DFT results

1. GaN, Li replacing Ga, charge 0, spin 1, about Cs symmetry, nucleus: N with 3 Ga at 1.95 Å and 1 Li at 2.33 Å, with the most spin, mean of 2 alike: r²SCAN on HSE06 geometries quadrupole coupling eQVzz/h of ¹⁴N 3.20 MHz, net spin on the atom (in its Voronoi cell) 0.650 electrons